DFT results

With HSE06+D3(BJ), we obtain for C12H14Ru (space group No. 19) (at 3 GPa) a lowest q = 0 optical phonon frequency ν_opt (minus sign if imaginary) of 46.08 cm-1.
Calculations on Ta3MoW2C3 (space group No. 156) with MACE-MPA-0 (machine-learned potential) yield a lowest q = 0 optical phonon frequency ν_opt (minus sign if imaginary) of 51.87 cm-1.
Calculations on ordered PbSi0.25Ge0.75 (space group No. 160) with SevenNet-l3i5 (machine-learned potential) (remark: doubtful: it relaxed to a cell whose proportions differ from the given one's by over 8%) yield a lowest q = 0 optical phonon frequency ν_opt (minus sign if imaginary) of 11.02 cm-1.
Calculations on C12H11Cl3CoN6 (space group No. 2) with r²SCAN+D3(BJ) yield a lowest q = 0 optical phonon frequency ν_opt (minus sign if imaginary) of 22.05 cm-1.
Calculations on RhCoNi2Pt2 (space group No. 8) with MACE-MPA-0 (machine-learned potential) yield a lowest q = 0 optical phonon frequency ν_opt (minus sign if imaginary) of 77.94 cm-1.
Calculations on Pd2Pt2Si (space group No. 65) with PET-OMat-S (machine-learned potential) yield a lowest q = 0 optical phonon frequency ν_opt (minus sign if imaginary) of 56.98 cm-1.
Calculations on MoRu2Zn (space group No. 225) with HSEsol yield a lowest q = 0 optical phonon frequency ν_opt (minus sign if imaginary) of 152.0 cm-1.
Calculations on Rb3VTe4 (space group No. 217) with LDA yield a lowest q = 0 optical phonon frequency ν_opt (minus sign if imaginary) of 37.29 cm-1.
With SevenNet-0 (machine-learned potential), we obtain for ZrNi2Cu (space group No. 139) a lowest q = 0 optical phonon frequency ν_opt (minus sign if imaginary) of 134.6 cm-1.
Calculations on ZrSn3S4Te4 (space group No. 5) with MACE-MPA-0 (machine-learned potential) yield a lowest q = 0 optical phonon frequency ν_opt (minus sign if imaginary) of 37.00 cm-1.
Calculations on Sc4RhAg3 (space group No. 123) with HSE06 yield a lowest q = 0 optical phonon frequency ν_opt (minus sign if imaginary) of 60.91 cm-1.
With r²SCAN, we obtain for UIr3B2 (space group P6/mmm) (+0.5% uniaxial strain along [0001]) (remark: doubtful) a lowest q = 0 optical phonon frequency ν_opt (minus sign if imaginary) of 63.76 cm-1.